DFT results

Within optB86b-vdW, WAgO3 (Pm-3m) is found to have a mean atomic volume of 12.0 A^3/atom.
Within GGA-PBE, Mg2RbCsI6 (P-6m2) is found to have a ρ of 3.977 g/cm³, a mean nearest-neighbor separation of 3.187 Å, an a-axis lattice constant of 8.348 Å, a unit-cell edge length c of 7.115 Å and a mean distance d_avg of the 2 nearest atoms from the I site of 2.940 Å.